Crystal & Space group & System & Theory & Remark & ΔH$_f$ [eV/atom] & measured \\
\hline
LaPdGe2Si & I4mm & - & SCAN & doubtful: it includes the strain energy of another functional's geometry & -0.8 & - \\
RuNiSrSiGe & Imm2, #44 & 1:1 superlattice & SevenNet-0 (machine-learned potential) & - & -0.6 & - \\
ZnAuPd$_2$ & P4/mmm, #123 & - & RPA@r²SCAN & - & -0.4 & - \\
PdCd2Cu2Au2 & Pmm2 & 1 + 1 superlattice & rSCAN & doubtful: it includes the strain energy of another functional's geometry & -0.1 & - \\
Cr$_2$CN & P$\bar{6}$m2, #187 & 1:1 superlattice & PET-OMat-S (machine-learned potential) & - & -0.3 & - \\
Al$_3$OsHf$_2$ & P6$_3$/mmc, #194 & - & DFT-LDA & doubtful: it includes the strain energy of another functional's geometry & -0.6 & - \\
CoSi & Pnma, #62 & - & SOGGA & - & -0.7 & CoSi (FeSi type, P213): formation enthalpy = -24 kcal/mol \\
ordered Sc$_2$In$_{0.5}$Ga$_{0.5}$S & P$\bar{6}$m2, #187 & 1:1 superlattice & DFT (r2SCAN) & - & -1.3 & - \\
Ag4Pb2Se3S3 & Cm & 2 + 2 superlattice & MACE-MPA-0 (machine-learned potential) & - & -0.1 & - \\
CdZr3 & I4/mmm & - & DFT (r2SCAN) & - & -0.1 & - \\
PtTaSe$_3$Te & P3m1, #156 & - & r²SCAN+D3(BJ) & - & -0.5 & - \\
BiRu$_2$Sb & P2$_1$/c, #14 & 2:2 superlattice & DFT (PBEsol) & - & 0.1 & - \\
PtYSiGe & Amm2, #38 & 1:1 superlattice & PET-OMAD-S (machine-learned potential) & - & -0.9 & - \\
MgCdSc4O2 & R-3m & 1 + 1 superlattice & hybrid DFT (HSE06) & - & -1.6 & - \\
CuAsSe & Pnma, #62 & - & AM05 & doubtful: it includes the strain energy of another functional's geometry & 0.0 & - \\
HgHf$_2$N & P6$_3$/mmc, #194 & - & PET-OMAD-S (machine-learned potential) & - & -1.1 & - \\
Ni$_4$LuYSb$_2$ & P$\bar{6}$m2, #187 & 1:1 superlattice & DFT (PBEsol) & - & -0.6 & - \\
Pt2CuIn & I4/mmm & - & SevenNet-l3i5 (machine-learned potential) & - & -0.4 & - \\
NiAu$_2$Li$_2$ & P4/mmm, #123 & 1:1 superlattice & DFT-LDA & doubtful: it includes the strain energy of another functional's geometry & -0.2 & - \\
PtPdV$_6$ & P$\bar{4}$m2, #115 & 2:2 superlattice & hybrid DFT (HSE06) & - & -0.3 & - \\
L12-ordered Pt$_3$Co & - & - & hybrid DFT (HSE06) & doubtful: it includes the strain energy of another functional's geometry & -0.4 & - \\
ordered Zn$_{0.5}$Cd$_{0.5}$TiO$_3$ & R3, #146 & 1:1 superlattice & SCAN & doubtful: it includes the strain energy of another functional's geometry & -2.6 & - \\
PtNiMo$_2$ & P2/m, #10 & 2:2 superlattice & DFT (r2SCAN) & - & -0.1 & - \\
ordered Mg$_{0.25}$Hg$_{0.25}$Cd$_{0.5}$Se & I$\bar{4}$, #82 & 1:1 superlattice & DFT (PBEsol) & - & -0.6 & - \\